At the LDA level, the point defect Nb_Ge in Ag2GeTe3 in Cc (1 of 6 replaced) (remark: doubtful: it includes the strain energy of another functional's geometry) shows a ΔE_sub of 0.31 eV. According to PBEsol, the point defect In_Sn in tin mercury selenide SnHg3Se4 in I-42m (1 of 4 replaced) has a ΔE_sub of -0.54 eV. According to LDA, the point defect As_O in BBr2KO3Zn2 in R32 (1 of 12 replaced) (remark: doubtful: it includes the strain energy of another functional's geometry) has a ΔE_sub of 6.18 eV. At the PBEsol level, Cs substituting for Ba (12-fold site) in Ba3Ti4O9 in R-3m (1 in 6) (remark: doubtful) shows a ΔE_sub of 2.05 eV. According to PBEsol, the point defect Cu_Fe in zirconium iron boride ZrFe3B2 in P6/mmm (1 of 18 replaced) has a ΔE_sub of 0.83 eV. According to SevenNet-l3i5 (machine-learned potential), the point defect Ta_Mo in MoSe4Te4W3 in P-6m2 (1 of 4 replaced) (remark: doubtful: it includes the strain energy of another functional's geometry) has a ΔE_sub of -0.57 eV. According to PET-OMat-S (machine-learned potential), the point defect Ga_Si in EuKS4Si in P2_1/m (1 of 4 replaced) has a ΔE_sub of 0.99 eV. According to r²SCAN+SOC, the point defect W_V (next to 4 Pt and 10 V) in intermetallic V7Pt in I4/mmm (1 of 28 replaced) has a ΔE_sub of 0.21 eV. According to PBEsol, the point defect Ce_Sr in Ruddlesden-Popper strontium orthotitanate (1 of 10 replaced) has a ΔE_sub of -0.25 eV. According to HSE06, the point defect Y_La in lanthanum copper oxide LaCuO3 in R-3c (1 of 8 replaced) has a ΔE_sub of 0.36 eV. According to r²SCAN+rVV10, Zn substituting for Pd (site 4 of 5) in MnPd14Cu in P4/mmm (1 in 28) has a ΔE_sub of -1.13 eV. At the r2SCAN level, the point defect Hf_Ti in intermetallic Ti3Ir2Sn3 in P-62m (1 of 9 replaced) shows a ΔE_sub of -0.04 eV. At the HSE06 level, the point defect Sn_Al in intermetallic Ag2CuAl in P4mm (1 of 8 replaced) shows a ΔE_sub of 0.85 eV. At the HSE06 level, the point defect Mo_Nb in tantalum niobium carbide TaNb2C2 in R-3m (1 of 14 replaced) shows a ΔE_sub of 1.09 eV. According to MACE-MPA-0 (machine-learned potential), Ga substituting for Co in fluorite-type CoSi2 in Fm-3m (1 in 8) has a ΔE_sub of 3.12 eV. According to r2SCAN, the point defect Si_Al in sodium tetraiodoaluminate in I-4 (1 of 8 replaced) has a ΔE_sub of 2.99 eV. At the r2SCAN level, the point defect Cd_Cu in Cs5CuO2Te in P4/mmm (1 of 4 replaced) shows a ΔE_sub of 1.24 eV. According to PBEsol, Ru substituting for Ta in β-Li3TaO4 in C2/c (1 in 4) has a ΔE_sub of 7.30 eV. At the PBEsol level, Sb substituting for Co in Co2FeSi in Fm-3m (1 in 16) shows a ΔE_sub of 4.46 eV. According to LDA, Mn substituting for V in wolframite-type InVO4 in P2/c (1 in 4) has a ΔE_sub of 3.83 eV. According to HSE06, the point defect H_O (next to 2 Si) in K2NiF4-type dicalcium silicate (1 of 20 replaced) has a ΔE_sub of 6.88 eV. At the rVV10 level, In substituting for Ti in TiSe2 in C2/m (1 in 12) shows a ΔE_sub of 2.84 eV. According to HSE06, Zn substituting for Pt in fluorite-type PtSn2 in Fm-3m (1 in 8) (remark: doubtful: it includes the strain energy of another functional's geometry) has a ΔE_sub of 2.27 eV. According to HSE06, the point defect Ca_Sc in scandium cadmium selenide Sc2CdSe4 in I4_1/amd (1 of 8 replaced) has a ΔE_sub of 1.97 eV.